the reaction PH3* → PH2* + H* on Al/Ru-terminated RuAl(110); rev-vdW-DF2 (remark: the saddle is mainly another motion than the bond's breaking); r(P···H) of the scissile bond in the transition structure 1.44 Å; magnitude of the TS imaginary frequency with the slab atoms held fixed 77 cm^-1; total net Bader charge of the adsorbed species in the TS geometry 0.06 e; E_ZPE(TS) − E_ZPE(IS) -0.02 eV